amorphous SiO2 with 4.1 OH/nm², reaction O-H* + Ru(EtCp)2 → O-Ru(EtCp)* + EtCpH (Ru(EtCp)2 = bis(ethylcyclopentadienyl)ruthenium) at a full inhibitor layer of dichlorodimethylsilane (bound by SiMe2Cl2 + H* → SiC2H6Cl* + HCl; 2.8 per nm²), less one molecule per cell,, 1.45 nm² cell, gas at 10 Pa
functional: transition-state theory on rev-vdW-DF2//r2SCAN+rVV10
remark: not checked against measurements; one patch of a glass that a learned potential made; the slab has a lower form; with estimated vibrations
Arrhenius activation energy of the reaction from the adsorbed state (250 °C): 2.46 eV
log10 of the rate constant of the reaction from the adsorbed state in s⁻¹ (250 °C): -12.6
log10 of the reverse rate constant in s⁻¹ (250 °C): 7.4
Arrhenius activation energy of desorption of the gaseous product (250 °C): 0.62 eV
log10 of the rate constant of desorption of the gaseous product in s⁻¹ (250 °C): 11.7
log10 of the reaction probability per collision (250 °C): -24.7

N at the Σ13 (510) symmetric tilt grain boundary about [001] in bcc Mo, one solute atom per 0.76 nm²
functional: RPBE
remark: only its sign in r2SCAN was checked against measurements
Rice-Wang change in the work of separation per solute atom (negative if embrittling) (solute at its most stable site on either fracture surface): -0.98 eV